First-principles data

compound	symmetry	case	theory	remark	calculated band gap [eV]
CsNaO<sub>4</sub>Zn<sub>3</sub>	Cm, #8	-	HSE06 hybrid DFT	-	3.09
Cs2SnClBr5	I4mm	-	HSE06 hybrid DFT	-	2.61
Ag<sub>2</sub>AuGa<sub>6</sub>Pd	P2, #3	-	DFT (PBEsol)	-	0.00
CClP	I4mm, #107	at 1.5 GPa	r2SCANh	-	3.65
As<sub>2</sub>Ga<sub>4</sub>NP	P-4m2, #115	-	CAM-B3LYP	-	3.32
Cu<sub>2</sub>In<sub>2</sub>Sn<sub>3</sub>	I4/mmm, #139	in the In<sub>2</sub>Au<sub>2</sub>Sn<sub>3</sub> lattice	HSE06 hybrid DFT	-	0.00
Ag<sub>2</sub>Cl<sub>6</sub>Te	R-3, #148	R-3 site ordering, fraction of unlike pairs = 33%	HSE06+D3(BJ)	doubtful: a label or description may not fit the structure that was computed	2.76
MgPb<sub>3</sub>S<sub>4</sub>	P4/mmm, #123	-	HSE06 hybrid DFT	-	0.83
AuCa<sub>2</sub>IO<sub>2</sub>	R-3m, #166	-	TASK	-	3.46
AlC<sub>2</sub>TeTi<sub>4</sub>	P-6m2, #187	-	r2SCAN meta-GGA	-	0.00
calcium digermanide (CaGe<sub>2</sub>)	P4<sub>2</sub>/mnm, #136	-	WC	-	0.00
C4H10Br2CuN10	P-1	-	BEEF-vdW	doubtful: the cells may be in different spin or electronic states, so their differences needn't come from the stated change	0.77